DFT results

Formula; Case; Method; Remark; Result
O vacancy in low-density a-InGaZnO4 (density 5.53 g/cm³); O coordination 3 In + 1 Ga, mean of 3 sites; HSE06; "a learned potential made the glass; not checked against measurements"; minimum activation energy for a single vacancy jump, charge state +2 0.61 eV
H interstitial in 2:1:2 (In:Ga:Zn) amorphous In-Ga-Zn oxide; site mean; HSE06; "a learned potential made the glass; not checked against measurements; only 4 of 28 sites gave a value; in r2SCAN it would probably ionise first at some sites; a larger cell would probably lower r2SCAN's barrier at most sites"; lowest saddle-point energy relative to the metal-bound H state for a single hop to a hydroxyl, q = -1 1.59 eV